{"compound": "a single Sn adatom at a close-packed step of Ag(100)", "method": "RPBE", "step attachment energy at the ascending step edge, relative to the terrace (negative if bound to the step) [eV]": -0.179}
{"compound": "amorphous SiO2 slab bearing 4.1 OH per square nanometer of surface", "system": "band of the Si-O stretch of OH bonded to Si (mixed with the Si-O stretch of O bonded to Ru and Si; the higher in wavenumber of 2 such; one mode per cell) at the reacting site before the step O-H* + O-Ru(EtCp)* → (O)2Ru* + EtCpH (earlier: Ru(EtCp)(dmpd) binds at O-H and loses dmpd as Hdmpd; dmpd = 2,4-dimethylpentadienyl), simulation cell of 1.5 nm²", "method": "r2SCAN+rVV10", "remark": "one small patch, and a learned potential made the glass", "mean bond distance of the stretching bonds [Å]": 1.583, "Cartesian interatomic force constant along the bond [eV/Å²]": 33.9, "participation of the named motion in the band [%]": 53}
{"compound": "bare monoclinic HfO2(-111)", "system": "C atom (bonded to 3 H and C; one of 6 alike) of intact adsorbed SiH2(NHtBu)2, coverage 0.76 per nm²", "method": "r2SCAN on r2SCAN+rVV10 geometries", "remark": "at best metastable, as a reacted form is lower", "Bader charge on C in the ground state [e]": -0.01, "C Bader charge (core-hole state, incl. hole charge) [e]": -1.09, "extra electrons in the adsorbate's Bader volumes with the core hole relative to the ground state (overestimate of charge transfer)": 0.12, "CLS_max − CLS_min for C 1s over like atoms (initial state) [eV]": 0.37}
{"compound": "diamond cubic Si", "space_group": "Fd-3m", "system": "Bi on Si's site next to interstitial Si, in its lowest form at each charge", "method": "HSE", "ΔEf (q = 0) at a hydrostatic volume change ΔV/V0 = -1.5% [meV]": 242, "ΔEf (q = 0) at a hydrostatic volume change ΔV/V0 = +1.5% [meV]": -239, "ΔEf at -2% biaxial strain in the (001) plane, lowest-energy defect orientation, q = 0 [meV]": -56, "ΔEf at +2% biaxial strain in the (001) plane, lowest-energy defect orientation, q = 0 [meV]": -644, "change in defect formation energy at -1% strain under uniaxial stress along [110] for charge state 0, most favorable orientation [meV]": -14, "change in defect formation energy at +1% strain under uniaxial stress along [110] for charge state 0, most favorable orientation [meV]": -196}
{"compound": "an extra Ir atom in amorphous InGaZnO4", "system": "Fermi level at mid-gap", "method": "r2SCAN+rVV10 on r2SCAN geometries", "remark": "not checked against measurements; a learned potential made the glass; charge or spin leaves the guest in some cells", "preferred charge state [e]": 3}
{"compound": "MoC", "space_group": "P-6m2", "system": "Ti migration by the vacancy mechanism, on Mo's site, paired with a vacancy of Mo", "method": "PBEsol on r2SCAN geometries", "remark": "the same calculation in r2SCAN missed its lab check", "activation energy of diffusion at a fixed vacancy concentration [eV]": 2.86}
{"compound": "interstitial oxygen near the interface of SiO2 with Si0.75Ge0.25(001) pseudomorphically strained to Si", "system": "depth 1.9 Å in amorphous SiO2 measured from interface 1, bonds to 1 Ge and 2 Si in the +1 charge state and to 2 Si in the -2 state", "method": "TASK", "remark": "one site in one model; one charge is only metastable; not converged with the cell's size; the same calculation in HSE06 missed its lab check", "thermodynamic charge transition level ε(0/-2) referenced to the Si0.75Ge0.25 valence band maximum [eV]": 1.45, "thermodynamic charge transition level ε(-1/-2) referenced to the Si0.75Ge0.25 valence band maximum [eV]": 1.03}
{"compound": "ordered Hf0.5Zr0.5O2", "space_group": "Pc, No. 7", "system": "complex formed by an Al atom occupying a Zr lattice site and a W atom occupying a Hf lattice site, polar orthorhombic phase, Hf and Zr in alternate (001) planes, charge +2, spin 1/2, about C1 symmetry, nucleus: Zr with 7 O at 2.05 to 2.53 Å, 2.53 Å from the atom with the most spin", "method": "r2SCAN on HSE06 geometries", "remark": "the isotropic part is numerically unsure by about 3 MHz; the isotropic part lacks core polarization; in a test radical the isotropic part was over 25% off the all-electron value", "a_iso(⁹¹Zr) [MHz]": 4.22}